r2SCAN molecular dynamics run on clean Al(111) + 1.2 Br/nm², recoil ejection of Br from the surface, outermost Br atom with 1 Br-Al bond to the surface, recoil along the outward surface normal, 0.83 nm² cell, 0 K (remark: not checked against measurements) finished: outward translational energy of desorbed BrAl (estimated, 3.66 eV recoil) = 0.11 eV, outward translational energy of desorbed BrAl (estimated, 4.298 eV recoil) = 0.60 eV, outward translational energy of desorbed BrAl (estimated, 4.597 eV recoil) = 0.55 eV